Simulation summary

According to r²SCAN, Pd(Zr) (q = 0) in Sc2ZrPd (space group P4/mmm, no. 123) (cell size N_atoms = 32) has an average outward displacement of the defect's nearest neighbors of -0.042 Å and a greatest distance moved by any host atom of 0.154 Å.
According to r²SCAN, Va(N) (q = 0) in Zr6C3N2 (space group C2/m, no. 12) (cell size N_atoms = 33) has an average outward displacement of the defect's nearest neighbors of 0.071 Å and a greatest distance moved by any host atom of 0.085 Å.
At the r²SCAN level, Sb(As) (q = 0) (site 2 of 3) in Ga8P2As3Sb3 (space group P3m1, no. 156) (cell size N_atoms = 48) shows an average outward displacement of the defect's nearest neighbors of 0.135 Å and a greatest distance moved by any host atom of 0.168 Å.
According to r2SCAN+D3(BJ), Ti(Pt) (q = 0) (site 1 of 2) in TiPt3Te8 (space group P-3m1, no. 164) (cell size N_atoms = 36) has an average outward displacement of the defect's nearest neighbors of 0.067 Å and a greatest distance moved by any host atom of 0.123 Å.
According to r²SCAN, Ge(Cd) (q = 0) in Ag2CdGeTe4 (space group I-4, no. 82) (cell size N_atoms = 32) has an average outward displacement of the defect's nearest neighbors of 0.009 Å and a greatest distance moved by any host atom of 0.360 Å.
At the r²SCAN level, Va(Pd) (q = 0) (site 5 of 5) in Y3Pd12Bi (space group P4/mmm, no. 123) (cell size N_atoms = 32) shows an average outward displacement of the defect's nearest neighbors of -0.025 Å and a greatest distance moved by any host atom of 0.085 Å.
According to r²SCAN, a neutral N vacancy (next to 2 Ca, 3 Y and 1 Zr) in CaY3Zr2N6 (space group C2/m) (36-atom cell) has an average outward displacement of the defect's nearest neighbors of 0.081 Å and a greatest distance moved by any host atom of 0.205 Å.
At the r2SCAN+D3(BJ) level, Se(S) (q = 0) (site 4 of 6) in Ti2Sn3S6Se4 (space group P3m1, no. 156) (cell size N_atoms = 45) shows an average outward displacement of the defect's nearest neighbors of 0.040 Å and a greatest distance moved by any host atom of 0.047 Å.
According to r²SCAN, Va(W) (q = 0) (next to 2 Mo and 6 W) in W8Mo (space group I4/mmm, no. 139) (cell size N_atoms = 27) has an average outward displacement of the defect's nearest neighbors of -0.004 Å and a greatest distance moved by any host atom of 0.018 Å.
At the r²SCAN level, Va(Sn) (q = 0) (site 2 of 2) in SnO2 (stannic oxide) (space group Pnma, no. 62) (cell size N_atoms = 48) shows an average outward displacement of the defect's nearest neighbors of 0.262 Å and a greatest distance moved by any host atom of 0.376 Å.
At the r²SCAN level, Va(Zn) (q = 0) (4-fold site) in Sr2Pt4Zn3Al (space group P-4m2, no. 115) (cell size N_atoms = 40) shows an average outward displacement of the defect's nearest neighbors of -0.072 Å and a greatest distance moved by any host atom of 0.072 Å.
At the r²SCAN level, Va(O) (q = 0) in MgMnTeO6 (space group P312, no. 149) (cell size N_atoms = 27) (remark: not the ground state) shows an average outward displacement of the defect's nearest neighbors of 0.060 Å and a greatest distance moved by any host atom of 0.258 Å.